First-principles data

compound & space group & case & theory & remark & result & measured \\
\hline
Ge(001)-(2×1) with no spectator adsorbates around the reaction site & - & reaction GeH2* → Ge* + H2(g) (elimination from an adsorbed fragment; the group's H leaves with one of its own H atoms) bridging the two atoms of one dimer (Ge and Ge), surface cell area 2.56 nm² & RPBE//r2SCAN+rVV10 & not checked against measurements; the surface rearranged as it relaxed & energy change of reaction, final state = separated products 0.18 eV; reaction energy ΔE before by-product desorption, products adsorbed 0.21 eV; E_des of the gaseous product -0.03 eV & - \\
the reaction Al(CH3CH(CH2)CH3)3* + Ti(CH3)Cl3* → Al(CH3CH(CH2)CH3)3Cl* + Ti(CH3)Cl2* on Al-terminated γ-TiAl(110) & - & - & harmonic transition-state theory on r2SCAN+rVV10//rev-vdW-DF2 & the same calculation in rev-vdW-DF2 missed its lab check on barriers; the saddle is only one stage's, and another may be higher; DFT didn't follow the whole path; the slab's lower magnetic state isn't used & log10 of the forward rate constant in s⁻¹ at 200 °C, per site at unit coverages 7.0; log10 of the forward rate constant in s⁻¹ at 300 °C, per site at unit coverages 8.3; log10 of the forward rate constant in s⁻¹ at 400 °C, per site at unit coverages 9.3 & - \\
aqueous half-reaction [Fe(CH3N5)(OH)(H2O)4]²⁺ + e⁻ ⇌ [Fe(CH2N5)(H2O)5]⁺ & - & ligand, in any protonation state: 5-aminotetrazolate & r2SCAN-D4/SMD//B3LYP-D4 with no outer waters and a literature proton hydration energy & the same calculation in ωB97M-V/SMD missed its lab check; the method's mean absolute error on like measurements is 0.26 V & standard reduction potential E° versus the standard hydrogen electrode 0.32 V & - \\
a-HfO2 with a surface OH coverage of 6.7 per nm² & - & reaction O-H* + RuCpEt(CO)2 → O-RuEt(CO)2* + CpH (RuCpEt(CO)2 = dicarbonyl(cyclopentadienyl)(ethyl)ruthenium), 1.19 nm² surface unit cell & HSE06-D3(BJ)//r2SCAN+rVV10 & r2SCAN+rVV10 missed its lab check on barriers; a higher saddle may lie on the way; one patch of a glass that a learned potential made & activation energy E_a referenced to the adsorbed state 1.66 eV; ΔE‡ relative to the separated reactants 0.39 eV & - \\
3 ML film of MoS2 with layer sequence (AbA)(BcB)(CaC) & - & site letters run upward, anions uppercase, doped between two symmetric gate electrodes, Fermi statistics at 300 K, nuclei fixed, step = V_above − V_below with each vacuum potential extrapolated to mid-height between the outermost atoms & LDA & the same calculation in r2SCAN+rVV10 missed its lab check & step in electrostatic potential with 3×10¹³ free holes per cm² -110.3 mV; step in electrostatic potential with 1×10¹³ free holes per cm² -147.1 mV; step in electrostatic potential with 0.3×10¹³ free holes per cm² -161.6 mV; potential step at charge neutrality -168.1 mV; ΔV at n_e = 0.3×10¹³ cm⁻² -155.9 mV; ΔV at n_e = 1×10¹³ cm⁻² -130.1 mV & - \\
single-layer HfS2 capped with an oppositely oriented SnS2 monolayer in the AbC AcB arrangement & - & stacking sequence read from the bottom up, capital letters denote anions, lattice-matched by strain & rev-vdW-DF2 & not checked against measurements; sensitive to the choice of valence shells & perpendicular distance between facing atomic planes of neighbouring layers 2.966 Å & - \\
wurtzite AlN & P63mc & interstitial P & r2SCAN with HSE06 band edges & a lower state may be missing; the host's gap may be too narrow & (+/0) thermodynamic transition level above the valence band edge 2.52 eV; (+/0) thermodynamic transition level below the conduction band edge 3.08 eV; (0/-) thermodynamic transition level above the valence band edge 3.57 eV; (0/-) thermodynamic transition level below the conduction band edge 2.03 eV & - \\
amorphous Si2N2O with 1.7 NH2, 3.4 OH and 3.4 NH per nm² & - & reaction O-H* + MoF6 → O-MoF5* + HF, 1.18 nm² cell & r2SCAN+rVV10 & its edge-sharing tetrahedra may be unusually reactive; one patch of a glass that a learned potential made; the slab has a lower form & length of the new Mo-O bond in the product 1.81 Å & - \\
clean RuAl(110) surface & - & surface Ru atom (bonded to H, 6 Al and 4 Ru, and to 2 B of the adsorbate; 0.2 Å above the adsorbate-free surface's top heavy atom) beside reacted B2H6 (split into B2H4 (on Ru) and 2 × H (on Ru)), 1.00 nm⁻² coverage & RPBE ΔSCF on r2SCAN+rVV10 geometries & its lab check passed, but had no case like this; its calibration, in a metal, may not carry over; other products may be lower & Ru 3d5/2 XPS peak position on a Fermi-referenced binding-energy scale calibrated with one measured line 279.31 eV & - \\
rutile NbO2 & - & r2SCAN-relaxed structure & r2SCAN+SOC + Boltzmann transport with a constant mean free path & the same calculation in r2SCAN missed its lab check; the lattice has imaginary phonons at 295 K in one or more functionals; so anisotropic that a polycrystal's value can lie far from the mean & Hall carrier density at 295 K from the absolute value of the average Hall coefficient 4.12 ×10²² cm⁻³; Hall mobility per nm of mean free path at 295 K 1.32 cm²/Vs & - \\
an antiparallel bilayer of H-MoTe2 in AbA BaB stacking & - & sites lettered from the bottom, anions in capitals & optB86b-vdW & not checked against measurements & valence band maximum with respect to the top-surface vacuum level -4.995 eV; conduction band edge E_c relative to the vacuum level on the upper side -4.023 eV & - \\
gaseous WCl2Br2⁻ & - & quartet, anion of: dibromodichlorotungsten & ωB97X-D3(BJ) & - & Hirshfeld charge on W 0.22 e; Hirshfeld charge per Cl atom -0.30 e; Hirshfeld charge per Br atom -0.31 e; unpaired spin population on tungsten from Hirshfeld analysis 2.44; integrated spin density on each Cl atom (Hirshfeld partitioning) 0.14; integrated spin density on each Br atom (Hirshfeld partitioning) 0.14 & - \\
4H-SiC & No. 186 & complex formed by the F interstitial and the O interstitial, ground-state structure at each charge state q & DD-r2SCAN & not checked against measurements & lowest eigenvalue of the elastic dipole tensor in charge state +1, with the Fermi level at the VBM (positive for lattice expansion) 15.9 eV; median eigenvalue of P_ij for q = +1 and E_F = E_v (positive = lattice expansion) 19.9 eV; highest principal component of the elastic dipole tensor, P_max (charge state +1, Fermi level at the valence band maximum, positive for expansion of the host) 36.5 eV & - \\
La5Ru2 & No. 15 & r2SCAN-relaxed structure, b < c < a & GGA-PBEsol & - & v_F (Fermi-surface average) 2.22 ×10⁵ m/s & - \\
cleavage of the Si–Ge bond by aqueous F⁻ in the Si(OH)3-GeH3 cluster model of SiGe & - & 3 additional explicit water molecules, 1 M etchant, associative mechanism & r2SCAN-D4/SMD//B3LYP-D4 & this method missed its lab check & ΔG of the reactant complex vs. separated reactants (25 °C) 6.0 kJ/mol; first transition-state free energy referenced to the reactants at infinite separation (silicon–fluorine bond formation, 25 °C) 30.6 kJ/mol; Gibbs energy change from the separated reactants to the first intermediate (adduct) at 25 °C 25.9 kJ/mol; relative free energy of TS2 at 25 °C (Si-Ge cleavage, separated reactants taken as zero) 27.3 kJ/mol; Gibbs energy of the 2nd intermediate with respect to the infinitely separated reactants at 25 °C (bond ruptured, new group attached to the centre) -7.7 kJ/mol; Gibbs free energy change at 25 °C from the isolated reactants to the third transition state (transfer of hydrogen) -2.9 kJ/mol & - \\
zincite (ZnO) & - & Li substituting for Zn, total magnetization (μB): 1 for q = 0, 0 for q = -1 & HISS & this level is far from its measurements; this method missed its lab check & (0/-) thermodynamic transition level above the valence band edge 0.66 eV; (0/-) thermodynamic transition level below the conduction band edge 2.80 eV & ZnO (P63mc): defect level above the valence band 300 meV (for Li, acceptor, Zn site), defect level above the valence band 800 meV, or 0.8 eV (for Li, deep acceptor) \\
nitrogen substituting for oxygen in amorphous indium gallium zinc oxide (In:Ga:Zn = 3:1:2) & - & nearest neighbors of the original O atom: Ga (1.88 Å), Zn (1.98 Å), In (2.11 Å), In (2.27 Å) & r²SCAN & a learned potential made the glass; not checked against measurements, and a related check on crystals missed; a single hole may be bound too weakly; one site in one model; may include the glass's own relaxation; a lower form of another sort isn't counted & correlation energy U including structural relaxation -0.57 eV & - \\
Si(111) slab whose topmost Si atoms each carry one H & - & reaction Si-H* + AlMe3 → Si-AlMe2* + CH4 (ligand exchange on a hydrogen-ended surface), 1.15 nm² surface cell & transition-state theory on HSE06-D3(BJ)//r2SCAN+rVV10 with a CCSD(T) cluster correction & not checked against measurements & log10 of the barrier-crossing rate in s⁻¹ per vacant site from the gas phase at 100 °C and 1 Torr -11.6; log10 of the barrier-crossing rate in s⁻¹ per vacant site from the gas phase at 200 °C and 1 Torr -9.1; log10 of the barrier-crossing rate in s⁻¹ per vacant site from the gas phase at 300 °C and 1 Torr -7.4; log10 of the barrier-crossing rate in s⁻¹ per vacant site from the gas phase at 400 °C and 1 Torr -6.3; base-10 logarithm of the forward reaction rate constant (s⁻¹) from the adsorbed complex at 100 °C -5.9; base-10 logarithm of the forward reaction rate constant (s⁻¹) from the adsorbed complex at 200 °C -2.2 & - \\
gas-phase ion-pair formation e⁻ + HfCl4(thf) → HfCl4⁻ + THF⁺ + e⁻ & - & thf: tetrahydrofuran & PBE0-D3(BJ)//ωB97X-D3(BJ) & not checked against measurements & thermochemical reaction threshold ΔE(0 K) 8.83 eV & - \\
amorphous Al2O3 with 7.2 OH per nm² & - & reaction O-H* + AlMe2(OiPr) → O-AlMe(OiPr)* + CH4 (AlMe2(OiPr) = isopropoxodimethylaluminium) at a full inhibitor layer of aniline (bound by aniline + OH* → C6H6N* + H2O; 4.5 per nm²), 1.11 nm² cell & r2SCAN+rVV10 & one patch of a glass that a learned potential made; the slab has a lower form & H–C distance between the reacting atoms in the transition state 1.41 Å; Al–O distance between the reacting atoms in the transition state 2.96 Å; O–H distance between the reacting atoms in the transition state 1.21 Å; Al–C distance between the reacting atoms in the transition state 2.04 Å & - \\
bare W(110) & - & reaction HfCp(NMe2)3 → C11H22HfN3* + H* (by C-H scission; HfCp(NMe2)3 = (cyclopentadienyl)tris(dimethylamido)hafnium), 1.13 nm² cell & r2SCAN+rVV10 & not checked against measurements & reaction energy before product desorption, relative to the separated reactants -4.35 eV & - \\
gas-phase dissociative ionization e⁻ + Ta(O)Me2 → Ta(O)Me⁺ + CH3 + 2 e⁻ & - & - & r2SCAN-D4//ωB97X-D3(BJ) & not checked against measurements & thermochemical reaction threshold ΔE(0 K) 10.54 eV & - \\
atomic O adsorbed on Ir(111), with a quarter layer of O in fcc hollows (2×2) & - & adsorbate density 0.98 nm^-2 & rev-vdW-DF2 & - & shortest O(adsorbate)-Ir(surface) bond length 2.02 Å & - \\
amorphous phase of In-Ga-Zn-O with 2:2:1 cation stoichiometry & - & O atom (bonded to 1 In and 2 Ga; 2.51 Å from the defect) at interstitial H (charge -1; as H on metal; nearest metals In at 1.8 Å, Ga at 2.7 Å, In at 2.9 Å, Ga at 3.3 Å and Ga at 3.7 Å) & LAK on r2SCAN geometries & such values missed their lab check; a learned potential made the glass; usually not the lowest form at this charge; includes a lasting rearrangement of the glass & ¹⁷O NMR quadrupolar coupling parameter C_Q 4.71 MHz & - \\